crystal  case  theory  remark  thermochemical onset at 0 K [eV]
gas-phase dissociative electron attachment e⁻ + TeMe(OtBu) → TeMe + OtBu⁻  -  B2GP-PLYP-D3(BJ)//ωB97X-D3(BJ)  not checked against measurements  0.42
the gas-phase ion-pair formation e⁻ + CrCp(CO)(NO) → Cr(CO)(NO)⁺ + Cp⁻ + e⁻  -  ωB97M-V//ωB97X-D3(BJ)  not checked against measurements; spin-contaminated  8.80
gas-phase dissociative electron attachment e⁻ + TiCl3(dmae) → TiCl2(dmae) + Cl⁻  dmae: 2-dimethylaminoethoxo  PBE0-D3(BJ)//ωB97X-D3(BJ)  not checked against measurements  -0.05
gas-phase dissociative ionization e⁻ + GaF3(OMe2) → GaF3⁺ + Me2O + 2 e⁻  -  CCSD(T)//ωB97X-D3(BJ)  not checked against measurements  15.55
gas-phase dissociative ionization e⁻ + VCp(OH) → V(OH)⁺ + Cp + 2 e⁻  -  PBE0-D3(BJ)//ωB97X-D3(BJ)  not checked against measurements  11.36
gas-phase dissociative ionization e⁻ + Mg(SiMe3)Cl → Mg(SiMe3)⁺ + Cl + 2 e⁻  -  B2GP-PLYP-D3(BJ)//ωB97X-D3(BJ)  not checked against measurements  10.54
gas-phase reaction e + TeH(NiPr$_{2}$) → NiPr$_{2}$⁺ + TeH⁻ + e (ion-pair formation, rearranged cation)  -  CCSD(T)//ωB97X-D3(BJ)  not checked against measurements  4.31
the gas-phase dissociative ionization e⁻ + CoCp(NCMe) → Co(NCMe)⁺ + Cp + 2 e⁻  NCMe: acetonitrile  ωB97M-V//ωB97X-D3(BJ)  not checked against measurements; a ground state's spin is unsure  9.16